{"compound": "GeSiCSn", "space_group": "Cm", "system": "under biaxial strain of -0.75% in the (001) plane", "method": "r2SCAN", "a-axis lattice constant [Å]": 13.39, "b [Å]": 3.100, "unit cell dimension c [Å]": 7.179, "mass density [g/cm^3]": 5.298, "mean NN distance [Å]": 2.087, "minimum first-shell distance around C [Å]": 1.806}
{"compound": "MoWNb2O8", "space_group": "Pmmm", "method": "PBEsol", "a-axis lattice constant [Å]": 2.786, "b [Å]": 6.949, "unit cell dimension c [Å]": 6.972, "mass density [g/cm^3]": 7.302, "mean NN distance [Å]": 1.988}